At the HSE level, a MgRuCoGe(110) slab (space group F-43m) (10.4 Å film) (remark: doubtful: it includes the strain energy of another functional's geometry) shows a surface energy of 1.9 J/m2. According to SCAN+rVV10, a Hf₂VC₃(110) slab (space group I4/mmm) (9.0 Å film) (remark: doubtful: it includes the strain energy of another functional's geometry) has a surface energy of 1.6 J/m2. According to DFT-LDA, the (11-20) surface of CsLiZrF6 (space group P312) (8.2 Å film) (remark: doubtful: it includes the strain energy of another functional's geometry) has a surface energy of 0.7 J/m2. According to PET-OMat-S (machine-learned potential), an Ag₄Al₅(100) slab (space group I4/mmm) (4.3 Å film) has a surface energy of 0.9 J/m2.